First-principles data

Calculations on Mn3O6Zn (space group P21/c) with r²SCAN+U shifted to the HSE06 gap yield a refractive index in the long-wavelength limit of 2.40, a clamped-ion dielectric permittivity ε(∞) of 5.74, a 589 nm refractive index of 2.56, a double refraction at long wavelengths of 0.261, a Δn at 589 nm of 0.311 and a photon energy at which the direct absorption coefficient reaches 1 μm⁻¹ of 2.52 eV.

Calculations on Cl8PuSn2Tl (space group P-1) with r²SCAN+rVV10 shifted to the HSE06 gap yield a refractive index in the long-wavelength limit of 1.87, a clamped-ion dielectric permittivity ε(∞) of 3.49, a 589 nm refractive index of 1.91, a double refraction at long wavelengths of 0.061, a Δn at 589 nm of 0.065 and a Vd of 32.